At the r²SCAN level, tetragonal hafnium(IV) oxide in No. 137 shows a density of 10.50 g/cm³, an energy above competing phases of 48 meV/atom and a cohesive energy of 7.77 eV/atom. In the lab, HfO2 (monoclinic, P21/c) shows a cohesive energy of 7.6959 eV per atom (0 K). In the lab, HfO2 (tetragonal, P42/nmc) shows a density of 10.01 g/cm³ (high-temperature phase). According to r2SCAN+rVV10, trigonal CaLa2In3 intermetallic in No. 164 has a density of 6.16 g/cm³, an energy above competing phases of 14 meV/atom, a cohesive energy of 3.73 eV/atom and a states at Fermi level of 0.56 per eV per atom. At the HSE06+D3 level, orthorhombic Dy3GaS6 (dysprosium gallium sulfide) in No. 36 shows a density of 5.73 g/cm³ and an energy above competing phases of 11 meV/atom. When it is measured, the density is 5.58 g/cm³ (orthorhombic, X-ray density).